DFT results

Task: estimate the PET-MAD-S 1.6 (machine-learned potential) result for the Ta-Nb compound Ta<sub>2</sub>Nb<sub>7</sub> (C2/m, #12).
Answer: lowest zone-center optical phonon frequency (negative if imaginary) 73.23 cm⁻¹

Task: estimate the PET-OMAD-S (machine-learned potential) result for the Mg-Sc-Pd compound Mg<sub>2</sub>ScPd<sub>2</sub> (C2/m, #12) (-0.8% uniaxial strain along [001]).
Answer: lowest zone-center optical phonon frequency (negative if imaginary) 79.04 cm⁻¹

Q: What does DFT-PBEsol give for SrCu<sub>2</sub>SiSe<sub>2</sub>Te<sub>2</sub> (C2, #5) (on the lattice of BaCu2SiSe2Te2)?
A: The lowest zone-center optical phonon frequency (negative if imaginary) is 42.63 cm⁻¹.

Task: estimate the r²SCAN+rVV10 result for GeSSe (P2<sub>1</sub>/m, #11).
Answer: lowest zone-center optical phonon frequency (negative if imaginary) 95.36 cm⁻¹